(0001)-oriented trigonal tellurium surface, 21.8 Å film by r²SCAN+D4 → calculated band gap 0.00 eV [measured: bulk Te (P3121): band gap 0.33 eV (298 K)]
RbAuSe in Cmcm, neutral Au-on-Se antisite, under +1.6% of biaxial strain in the (100) plane, 24-atom cell by SCAN → largest spin moment on one atom 0.176 μB